reduced-density amorphous InGaZnO₄ (ρ = 5.24 g cm⁻³), H atom (neighbours Zn at 1.60 Å (which has 3 O); nearest O at 2.71 and 2.73 Å) at interstitial H (charge -1; as H on metal; nearest metals Zn at 1.6 Å, Zn at 2.6 Å, Ga at 2.7 Å, Zn at 3.1 Å and In at 3.1 Å) | LAK on r2SCAN geometries (remark: such values missed their lab check, which had only other elements; a learned potential made the glass; usually not the lowest form at this charge) | C_Q(²H): 0.058 MHz | η (EFG): 0.04